Calculated properties

Q: What does HSE06 + SOC give for CdS/In<sub>0.25</sub>Al<sub>0.4375</sub>Ga<sub>0.3125</sub>As<sub>0.25</sub>P<sub>0.3125</sub>Sb<sub>0.4375</sub> on CdS(110) (remark: this method failed a lab check: barrier for electrons)?
A: The E<sub>c</sub>(In<sub>0.25</sub>Al<sub>0.4375</sub>Ga<sub>0.3125</sub>As<sub>0.25</sub>P<sub>0.3125</sub>Sb<sub>0.4375</sub>) - E<sub>c</sub>(CdS) is 0.910 eV.

Task: estimate the r²SCAN+rVV10 with HSE06 band edges result for the hexagonal PbI<sub>2</sub> (0001) [4H polytype]/rhombohedral RbSmO<sub>2</sub> (0001) heterojunction, coincidence cell 2 (remark: 4f levels left out).
Answer: E<sub>v</sub>(PbI<sub>2</sub>) - E<sub>v</sub>(RbSmO<sub>2</sub>) -1.94 eV and E<sub>c</sub>(PbI<sub>2</sub>) - E<sub>c</sub>(RbSmO<sub>2</sub>) -4.62 eV

Q: What does r²SCAN+rVV10 with HSE06 band edges give for the trigonal MgBe<sub>2</sub>N<sub>2</sub> (0001)/InSe (0001) [P6<sub>3</sub>/mmc] heterojunction?
A: The E<sub>v</sub>(MgBe<sub>2</sub>N<sub>2</sub>) - E<sub>v</sub>(InSe) is 0.0446 eV and the E<sub>c</sub>(MgBe<sub>2</sub>N<sub>2</sub>) - E<sub>c</sub>(InSe) is 4.35 eV.

Task: estimate the r²SCAN+rVV10 result for an orthorhombic Nb<sub>5</sub>B<sub>6</sub> (010)/tetragonal LuVO<sub>4</sub> (110) stack.
Answer: closest atomic contact across the interface 1.99 Å and interface dipole Δ -0.755 eV

Task: estimate the r²SCAN+rVV10 with HSE06 band edges result for P-3m1 HfTe2(0001) on I4/mmm Ca4As2O(101) (remark: this method failed a lab check: a barrier's change between two metals on one substrate).
Answer: barrier height Φ<sub>Bn</sub> 1.71 eV and barrier height Φ<sub>Bp</sub> 0.153 eV

Q: What does r²SCAN+rVV10 with HSE06 band edges give for Pm-3m SrHg(110) on I4/mmm Ba2ZnN2(001) (remark: this method failed a lab check: a barrier's change between two metals on one substrate)?
A: The barrier height Φ<sub>Bn</sub> is 0.121 eV and the barrier height Φ<sub>Bp</sub> is 1.06 eV.

Q: What does r²SCAN+rVV10 give for Cmcm ZrSi2(001) on P63/mmc Hf(10-11)?
A: The work of separation W<sub>sep</sub> is 3.87 J m-2, the closest atomic contact across the interface is 2.64 Å and the contact potential difference Φ(ZrSi<sub>2</sub>) − Φ(Hf) is 0.398 eV.

Task: estimate the HSE06 with r²SCAN's spin-orbit shift result for WSi2N4 on GaS.
Answer: calculated bandgap of GaS 3.30 eV and calculated bandgap of WSi<sub>2</sub>N<sub>4</sub> 2.73 eV